Computed values

AgAu₂I₄ (C2)
functional: DFT-HSE06
density of states N(E) averaged over approximately EF ± 0.4 eV: 0.552 states/eV per atom

Hf₇Nb₁₃MoW₇C₂₁ (R3)
functional: DFT-PBEsol
density of states N(E) averaged over approximately EF ± 0.4 eV: 0.345 states/eV per atom

LaY₂In₃ (P4/mmm), indium-site aluminum (Al_In) (14-fold site), 1 in 12
functional: DFT-PBEsol
density of states N(E) averaged over approximately EF ± 0.4 eV: 0.617 states/eV per atom

A15 Nb3Si (Pm-3n)
functional: DFT (LDA)
density of states N(E) averaged over approximately EF ± 0.4 eV: 1.102 states/eV per atom